First-principles data

Calculations on Cd2ZnHg3S3Se3 in #8 with DFT (r2SCAN) yield a hole eff. mass (directional harmonic avg.) of 0.124 mₑ and a formation energy referenced to the Cm phases of Cd2Hg4S3Se3 and Cd2Zn4S3Se3 of 12.59 meV atom⁻¹.